{"formula": "triiron nitride (Fe₃N)", "sg": "P6₃22", "experiment": "saturation moment per atom 1.51 μB (average per Fe atom)", "xc": "DFT-HSE06", "net spin moment [Bohr magnetons per atom]": 2.3}